Calculated properties

compound	space group	functional	result
D019 SnNi₃	-	DFT-PBEsol	shear modulus 75 GPa; Young's modulus 200 GPa
orthorhombic NH₄PbI₃	#62	DFT-HSE06	computed least direct gap 3.18 eV
orthorhombic calcium ferrate(IV)	-	DFT-r2SCAN	volume 10.5 Å³ per atom
orthorhombic Y₂CaO₄	#63	the study of doping limits (r²SCAN, against HSE06's band edges)	n-type doping limit below the conduction-band bottom -0.19 eV; p-type doping limit above the valence-band top 1.87 eV